Compound, Space group, System, Theory, Remark, Result
monoclinic hafnia, P21/c, "defect pair of nitrogen replacing oxygen and an oxygen vacancy defect, q = +3, 3-fold coordinated O site, host O–Hf bond lengths 2.04–2.14 Å", r²SCAN, "such values missed their lab check, which had only other elements; the frozen core may make Hf's shifts 10 to 20% too large", initial-state Hf 4f core-level binding energy shift relative to the pristine crystal for an atom 1.9 Å from the defect center 0.57 eV; initial-state Hf 4f core-level binding energy shift relative to the pristine crystal for an atom 2.8 Å from the defect center 0.70 eV; initial-state Hf 4f core-level binding energy shift relative to the pristine crystal for an atom 2.9 Å from the defect center 0.50 eV; initial-state Hf 4f core-level binding energy shift relative to the pristine crystal for an atom 3.1 Å from the defect center 0.64 eV; initial-state Hf 4f core-level binding energy shift relative to the pristine crystal for an atom 3.5 Å from the defect center 0.49 eV
HfZrO4 (HZO), Pc, "defect pair of fluorine replacing oxygen and a zirconium vacancy defect, polar orthorhombic, layer-by-layer Hf/Zr ordering on (001), defect charge -1, O site (nearest neighbors: 2 Hf at 2.04–2.13 Å, 1 Zr at 2.17 Å)", r²SCAN, "such values missed their lab check, which had only other elements; the frozen core may make Hf's shifts 10 to 20% too large", initial-state Hf 4f core-level binding energy shift relative to the pristine crystal for an atom 2.6 Å from the defect center -0.14 eV; initial-state Hf 4f core-level binding energy shift relative to the pristine crystal for an atom 2.8 Å from the defect center 0.11 eV